| Crystal | Space group | System | Method | Remark | Substitution energy [eV] |
|---|---|---|---|---|---|
| titanium dioxide-II | Pbcn, No. 60 | Ge_Ti, 1-in-8 replacement | MACE-MPA-0 (machine-learned potential) | - | 4.43 |
| CuPd6Pt | P4/mmm, No. 123 | Zn_Cu, 1-in-4 replacement | r2SCAN+SOC | doubtful: it includes the strain energy of another functional's geometry | -1.23 |
| CuCaO2 | P4/mmm, No. 123 | Mo_Cu, 1-in-8 replacement | hybrid DFT (HSE06) | - | -1.94 |
| La4PtSeS2 | P2/m | I substituting for Se, 1 in 4 | hybrid DFT (HSE06) | - | 2.07 |
| Ba2BiNbO6 | I4/m | Zr substituting for Nb, 1 in 4 | AM05 | doubtful: it includes the strain energy of another functional's geometry | -0.08 |
| Zr2PbBaO6 | Cm, No. 8 | S_O (site 4 of 4), 1-in-18 replacement | DFT (LDA) | doubtful: it includes the strain energy of another functional's geometry | 4.25 |
| Ti6CN5 | P-3m1, No. 164 | B_N (site 3 of 3), 1-in-20 replacement | PET-MAD-S 1.6 (machine-learned potential) | - | 2.28 |
| Ga2In4Te3Se3 | P3m1, No. 156 | Bi_Te (site 3 of 3), 1-in-9 replacement | BLYP+D3 | doubtful: it includes the strain energy of another functional's geometry | 1.41 |
| Ga3Pt4CaSr2 | C222, No. 21 | Au_Pt (site 3 of 3), 1-in-12 replacement | PET-OMat-S (machine-learned potential) | - | 0.38 |
| Ga3CrTi4 | I4/mmm, No. 139 | Ta_Ti, 1-in-16 replacement | DFT (PBEsol) | - | 0.73 |
| GaTi3N2 | P63/mmc, No. 194 | O_N, 1-in-16 replacement | SevenNet-l3i5 (machine-learned potential) | - | -0.74 |
| Co3Si | P63/mmc | V substituting for Si, 1 in 6 | r2SCAN+rVV10 | - | 0.66 |
| AlInCu2S3Se | P1, No. 1 | Hg_Cu (site 1 of 2), 1-in-8 replacement | DFT (PBEsol) | - | 1.51 |
| BeCsBr3 | R3m, No. 160 | Se_Br, 1-in-27 replacement | SOGGA11 | doubtful: it includes the strain energy of another functional's geometry | 2.69 |
| CdIn2O4 (cadmium indate) | I41/amd, No. 141 | Na_Cd, 1-in-4 replacement | DFT (PBEsol) | - | 0.99 |
| Hf2ZrNbS8 | P-3m1 | Sb substituting for S (site 1 of 4), 1 in 24 | rev-vdW-DF2 | doubtful: it includes the strain energy of another functional's geometry | 3.38 |
| stannite Cu2CdSnSe4 | I-42m | Na substituting for Sn, 1 in 4 | WC | doubtful: it includes the strain energy of another functional's geometry | 0.61 |
| MnNi3La2Ge4 | P-4m2, No. 115 | Al_Ge (site 1 of 3), 1-in-16 replacement | DFT (PBEsol) | - | 0.16 |
| CoFeCaC2 | I-4m2, No. 119 | Sr_Ca, 1-in-5 replacement | r2SCAN+SOC | - | 0.28 |
| high-temperature tetragonal niobium oxyphosphate | - | substitutional vanadium impurity at the Nb site, 1-in-4 replacement | DFT (PBEsol) | - | 1.98 |
| PdZrSi | P31m, No. 157 | Al_Si (next to 6 Pd and 3 Zr), 1-in-9 replacement | DFT (PBEsol) | - | 0.68 |
| WLi4O5 | P-1, No. 2 | Pb_Li (site 2 of 5), 1-in-16 replacement | hybrid DFT (HSE06) | doubtful: it includes the strain energy of another functional's geometry | 5.88 |
| FeSi-type AlPd | - | Pt_Pd, 1-in-16 replacement | r2SCAN+rVV10 | - | -0.43 |
| wurtzite cadmium telluride | P63mc, No. 186 | Zn_Cd, 1-in-18 replacement | SevenNet-0 (machine-learned potential) | - | 0.03 |